According to DFT (r2SCAN), neutral antisite In on the Zn sublattice (In_Zn) in defect chalcopyrite zinc indium selenide (under -1% of biaxial strain in the (001) plane, 35-atom cell, from the pure elements) (remark: doubtful: it includes the strain energy of another functional's geometry) has an E_f of 1.44 eV.
According to DFT (PBE), a neutral Pd-on-Fe antisite in L10 FePd [P4/mmm] (under +1.2% of biaxial strain in the (001) plane, 32-atom cell, Fe-rich) has an E_f of 0.00 eV.
According to DFT (r2SCAN), a neutral As vacancy defect (Vac_As) in a sheet of boron monoarsenide (BAs) (32-atom cell, B-rich) has an E_f of 6.62 eV.
According to DFT (PBE), neutral antisite Sb on the Al sublattice (Sb_Al) in ordered In0.5Al0.5As0.5Sb0.5 [Pmm2] (32-atom cell, from the pure elements) has an E_f of 1.55 eV.
At the LAK level, a neutral Y vacancy defect (Vac_Y) in YSeH [P-6m2] (24-atom cell, from the pure elements) (remark: doubtful: it includes the strain energy of another functional's geometry) shows an E_f of 9.72 eV.
According to DFT (PBEsol), neutral antisite Si on the Mn sublattice (Si_Mn) in lithium manganese orthosilicate (Li2MnSiO4) [Fmm2] (32-atom cell, from the pure elements) has an E_f of 1.85 eV.
At the optB88-vdW level, a neutral Cu vacancy defect (Vac_Cu) (site 2 of 3) in Al6Cu3Pt [P3m1] (30-atom cell, from the pure elements) (remark: doubtful: it includes the strain energy of another functional's geometry) shows an E_f of 0.19 eV.
According to DFT (PBE), neutral antisite Zn on the In sublattice (Zn_In) (5-fold site) in In2Zn2CdO6 [R3m] (44-atom cell, from the pure elements) has an E_f of 1.12 eV.
At the PET-OMat-S (machine-learned potential) level, neutral antisite As on the Zn sublattice (As_Zn) in ZnKAs [P6_3/mmc] (24-atom cell, from the pure elements) shows an E_f of 1.16 eV.
At the PET-OMAD-S (machine-learned potential) level, a neutral Ga-on-In antisite in In2GaAlO6 [P-6m2] (30-atom cell, from the pure elements) shows an E_f of -0.43 eV.
According to DFT (r2SCAN), the neutral H interstitial (H_i) in ordered NbS1.5Te0.5 [Pmn2_1] (24-atom cell, from the pure elements) (remark: doubtful: it includes the strain energy of another functional's geometry) has an E_f of -0.40 eV.
At the PW91 level, a neutral native Mg interstitial (Mg_i) in ordered MgS0.5Se0.5 [R-3m] (28-atom cell, from the pure elements) (remark: doubtful: it includes the strain energy of another functional's geometry) shows an E_f of 4.04 eV.